Simulation summary

- low-density amorphous structure of InGaZnO4 at 4.75 grams per cubic centimetre, O atom (bonded to 2 Ga and 1 Zn; 3.53 Å from the defect) at an O vacancy (charge +2; the missing O was bonded to 1 In and 2 Ga; nearest metals In at 2.0 Å, Ga at 2.7 Å, Ga at 3.0 Å, Ga at 3.2 Å and Ga at 3.7 Å): r2SCAN (remark: not checked against measurements; a learned potential made the glass; includes a lasting rearrangement of the glass; without the cell's charged background, about 0.2 eV higher per unit of positive charge; with the core hole its sign may differ) initial-state O 1s binding energy relative to the average for oxygen in the defect-free film 0.45 eV, change in the atom's initial-state O 1s binding energy on introducing the defect 0.03 eV